Simulation summary

[r²SCAN+D3(BJ)] Sc2BiSbTe6 (Pm), sheet, 2 layers: cleavage energy = 0.49 J/m²